First-principles data

orthorhombic PbSn4S2Se3 (space group Imm2, #44) (pressurized to 2 GPa) was studied in HISS, where its mean atomic volume equals 25.7 Å³/atom.

Within r2SCAN meta-GGA, Cu2MgGeTe4 (space group I-42m) (remark: doubtful) is found to have a conduction-band effective mass of 0.29 m₀.

Within HSE06+D3, rhombohedral H3SBr (space group R3m, #160) (+1.5% uniaxial strain parallel to [1-100]) is found to have a calculated lowest direct bandgap of 5.705 eV, an E_strain of 0.207 meV per atom and a σ (uniaxial, tension positive) of 0.283 GPa.

tetragonal Mg2GeSn (space group I4/mmm, #139) was studied in HSE06 hybrid DFT, where its incompressibility equals 54 GPa.

Within MACE-MPA-0 (machine-learned potential), Fe2CoPt2Ni (space group P4mm) is found to have a mean atomic volume of 13.2 Å³/atom.

tetragonal TaHf3C2N2 (space group P4/mmm, #123) was studied in DFT-LDA, where its electronic density of states near the Fermi level (within about 0.2 eV) equals 0.281 states/eV per atom.

monoclinic C2ZnN2S2 (space group P21/c, #14) was studied in HSE06+D3(BJ), where its calculated lowest direct bandgap equals 4.353 eV.

Within r2SCAN meta-GGA, orthorhombic P2S2Se (space group Immm, #71) is found to have a mean atomic volume of 18.6 Å³/atom.